Compound	Space group	Theory	Enthalpy of formation [eV atom⁻¹]
SnGe3Se2Te2	Pm	rev-vdW-DF2	-0.2
In<sub>3</sub>PSb<sub>2</sub>	P3m1	GGA-PBE	-0.1